First-principles data

Crystal & Space group & System & Theory & Remark & Result \\
\hline
fcc gold & - & vanadium at a substitutional site & r2SCAN meta-GGA & a doubtful electronic state; the same calculation in PBEsol missed its lab check & relaxation volume -1.6 Å^3; dE_f/dε for biaxial strain in the (111) plane, tension positive 8 meV/%; formation energy change per unit tensile strain under [100] uniaxial stress 1 meV/% \\
beta-Si3N4 & P63/m & B on Si's site next to Si on N's site, in its lowest form at each charge & r2SCAN meta-GGA & not checked against measurements & relaxation volume for q = +2, E$_{F}$ at the VBM 4.9 Å^3; Ω$_{rel}$ for q = +2 with E$_{F}$ at the conduction-band minimum 9.5 Å^3; slope of defect formation energy vs. (001) biaxial tensile strain, charge state +2, Fermi level at VBM -349 meV/%; minimum ∂E$_{form}$/∂ε over orientations, uniaxial tension along [100] with lateral relaxation, charge state +2, Fermi level at E$_{v}$ -166 meV/%; max ∂E$_{form}$/∂ε for [100] uniaxial stress, tension positive, maximum taken over orientations, charge state q = +2, ε$_{F}$ = VBM 29 meV/% \\
cubic indium sesquioxide & - & carbon-for-oxygen substitution paired with a nitrogen-for-oxygen substitution, energetically preferred configuration in each charge state & DD-r2SCAN & not checked against measurements & relaxation volume for q = +3, E$_{F}$ at the VBM 12.3 Å^3; Ω$_{rel}$ for q = +3 with E$_{F}$ at the conduction-band minimum 29.4 Å^3; (dE_f/dε_∥)_min over orientations, (001) biaxial strain, tension positive, q = +3, E$_{F}$ = E$_{VBM}$ -150 meV/%; upper bound over defect orientations of the formation energy change per unit tensile biaxial strain in the (001) plane, charge +3, Fermi level at VBM -130 meV/%; minimum ∂E$_{form}$/∂ε over orientations, uniaxial tension along [110] with lateral relaxation, charge state +3, Fermi level at E$_{v}$ -71 meV/%; max ∂E$_{form}$/∂ε for [110] uniaxial stress, tension positive, maximum taken over orientations, charge state q = +3, ε$_{F}$ = VBM -29 meV/% \\
carbon (C) & Fd$\bar{3}$m & germanium at a substitutional site paired with oxygen at a substitutional site, energetically preferred configuration in each charge state & HSE06 hybrid DFT & - & relaxation volume for q = +1, E$_{F}$ at the VBM 12.8 Å^3; Ω$_{rel}$ for q = +1 with E$_{F}$ at the conduction-band minimum 13.6 Å^3; (dE_f/dε_∥)_min over orientations, (001) biaxial strain, tension positive, q = +1, E$_{F}$ = E$_{VBM}$ -717 meV/%; upper bound over defect orientations of the formation energy change per unit tensile biaxial strain in the (001) plane, charge +1, Fermi level at VBM -547 meV/%; minimum ∂E$_{form}$/∂ε over orientations, uniaxial tension along [110] with lateral relaxation, charge state +1, Fermi level at E$_{v}$ -458 meV/%; max ∂E$_{form}$/∂ε for [110] uniaxial stress, tension positive, maximum taken over orientations, charge state q = +1, ε$_{F}$ = VBM -252 meV/% \\
diamond cubic Si & Fd-3m & Sb on Si's site next to a vacancy of Si, in the lowest form on its migration path & DFT (PBEsol) & a rival form or path lies close; the same calculation in r2SCAN missed its lab check & relaxation volume for q = +1, E$_{F}$ at the VBM -9.0 Å^3; Ω$_{rel}$ for q = +1 with E$_{F}$ at the conduction-band minimum -12.0 Å^3 \\
MnP-type NiSi & Pnma & Mo on Ni's site & DFT (PBEsol) & not checked against measurements & relaxation volume 8.7 Å^3; dE_f/dε for biaxial strain in the (001) plane, tension positive -52 meV/%; formation energy change per unit tensile strain under [100] uniaxial stress -71 meV/% \\
hafnium zirconate (HfZrO$_{4}$) & Pc & interstitial chromium, ordered alloy, at the energy minimum of the migration path & r2SCAN meta-GGA & a rival form or path lies close; not checked against measurements & relaxation volume in charge state 0 11.4 Å^3 \\
fcc nickel & - & cadmium at a substitutional site & RPBE & this method missed its lab check & relaxation volume 8.8 Å^3; dE_f/dε for biaxial strain in the (111) plane, tension positive -140 meV/%; formation energy change per unit tensile strain under [100] uniaxial stress -28 meV/% \\